r2SCAN+rVV10 gives the band of the rock of NH2 bonded to Si (mixed with the motion of the slab's own bonds; 7 modes per cell) at the reacting site before the step N-H* + HfCl4 → N-HfCl3* + HCl on alpha-cristobalite SiO2 (101) surface carrying 4.9 × 10¹⁴ NH2/cm² (1.6 nm² cell) (remark: not checked against measurements; one of several forms of this termination) an infrared intensity (per cell, field normal to the surface) of 110 km/mol.
r2SCAN+rVV10 gives the band of the umbrella of CH3 bonded to Si (one mode per cell) at the reacting site after the step SiH3CH3(g) → SiH2CH3* + H* (at an adatom and the nearest rest atom (bare Si and bare Si)) on clean adatom-bearing Si(111)-2×2 (1.5 nm² cell) (remark: not checked against measurements; the product may have lower forms) an infrared intensity (per cell, field normal to the surface) of 1.8 km/mol.
DFT-PBEsol predicts that the band of the bend of OH bonded to Hf and In (the lower in wavenumber of 2 such; one mode per cell) at the reacting site after the step O-H* + InMe3 → O-InMe2* + CH4 on HfO2(-111) (monoclinic, hydroxylated, terminal OH 2.3/nm², bridging OH 2.3/nm²) (1.3 nm² cell) (remark: not checked against measurements; another conformer than in r2SCAN+rVV10; noisy force constants; the product may have lower forms) has an infrared intensity (per cell, field normal to the surface) of 38 km/mol.
r2SCAN+rVV10 predicts that the band of the symmetric Ru-O stretch of O bonded to Al and three Ru (one mode per cell) at the reacting site after the step AlMe3 → AlMe2* + Me* on Ru(0001), with a quarter layer of O in hcp hollows (2×2) (1.0 nm² cell) (remark: not checked against measurements; the product may have lower forms) has an infrared intensity (per cell, field normal to the surface) of 0.7 km/mol.
rev-vdW-DF2 predicts that the band of the rock of NH2 bonded to Si (mixed with the motion of the slab's own bonds; 7 modes per cell) at the reacting site before the step N-H* + MoCl5 → N-MoCl4* + HCl on β-Si3N4(0001) with 6.0 NH2 and 6.0 NH per nm² (1.5 nm² cell) (remark: not checked against measurements) has an infrared intensity (per cell, field normal to the surface) of 9.6 km/mol.